At the WC level, monoclinic Ba1 Hf1 O6 Pt1 Sr1 in Cm (remark: doubtful: it includes the strain energy of another functional's geometry) shows a formation energy referenced to the C2/m phases of Sr₂HfPtO₆ and Ba₂HfPtO₆ of 12.38 meV per atom.